DFT results

We ran PBEsol on HSE06 geometries on Hg substituting for Sn in rutile tin(IV) oxide (#136) (charge +1, spin 1/2, about C2h symmetry, nucleus: Sn with 6 O at 2.03 to 2.09 Å, 2.03 Å from the atom with the most spin, mean of 2 alike) (remark: the isotropic part lacks core polarization) and found that its isotropic ¹¹⁹Sn hyperfine coupling a is 125 MHz and its axial ¹¹⁹Sn hyperfine coupling b (A∥ = a + 2b) is -2.87 MHz.